Calculated properties

r2SCAN+rVV10 gives the reaction Ge-Se + NH3 → Ge-NH2 + H-Se of one molecule with one Ge-Se bond in GeSe with an amorphous structure (at one 2.51 Å bond picked for a low product, with the attacked Ge bonded to 3 Se, and the leaving Se to 2 Ge at an angle of 101° to the bond, with the molecule beside it, before it reacts) (remark: a learned potential made the glass) a r(Ge_attacked–Se_leaving) of 2.55 angstrom, a d(Ge–N) between the attacked atom and the N from the molecule of 2.14 angstrom, an internuclear distance r from the transferred H to the N of the attacking molecule of 1.03 angstrom and a Se(leaving)–H(transferred) distance of 2.87 angstrom.

r2SCAN+rVV10 predicts that the reaction Ge-Se + H2O → Ge-OH + H-Se of one molecule with one Ge-Se bond in GeSe2 with an amorphous structure (at one 2.4 Å bond picked for a low product, with the attacked Ge bonded to 4 Se, and the leaving Se to 1 Se and 1 Ge at an angle of 108° to the bond, in the product) (remark: a learned potential made the glass) has a r(Ge_attacked–Se_leaving) of 4.94 angstrom, a d(Ge–O) between the attacked atom and the O from the molecule of 1.78 angstrom, an internuclear distance r from the transferred H to the O of the attacking molecule of 2.09 angstrom and a Se(leaving)–H(transferred) distance of 1.49 angstrom.